{"compound": "Na2TaNbO6", "space_group": "#83", "method": "PBE", "unit-cell parameter a [angstrom]": 5.544, "c lattice constant [angstrom]": 3.986, "ρ [g/cm3]": 5.638, "⟨d_NN⟩ [angstrom]": 2.104, "average distance between Na and its 12 nearest neighbours [angstrom]": 2.796}
{"compound": "Hf2Au", "space_group": "#139", "system": "Nb-on-Hf substitution, 25% Nb", "method": "PBE", "unit-cell parameter a [angstrom]": 3.151, "c lattice constant [angstrom]": 12.10, "average bond length at the dopant site (12 nearest neighbors) [angstrom]": 3.062, "relative variation of the volume per atom [%]": -3.002}